Fe7Sn (space group I4/mmm), -1% uniaxial strain along [001]
functional: PBEsol
total magnetic moment per atom: 1.96 μB per atom

Pt2Ni9Ge (space group I4/mmm), I4/mmm order with 56% unlike pairs
functional: r²SCAN+rVV10
total magnetic moment per atom: 0.52 μB per atom

Lu2MnIr4As3 (space group P-4m2, tetragonal)
functional: HSE06
remark: not the ground state
total magnetic moment per atom: 0.38 μB per atom

MoMnFeZn (space group F-43m, cubic)
functional: TM
total magnetic moment per atom: 0.23 μB per atom